Computed values

rev-vdW-DF2 gives chlorine transfer from adsorbed Al(N(CH3)2)Cl to the Al/Ni-terminated NiAl(110) surface leaving adsorbed Al(N(CH3)2) an Al–Cl distance in the transition state, breaking bond of 3.07 Å, a magnitude of the imaginary vibrational wavenumber at the saddle point, slab kept rigid of 45 cm^-1, a transition-state net Bader charge of the adsorbate of 0.18 e and a ZPVE correction to the forward barrier height of -0.04 eV.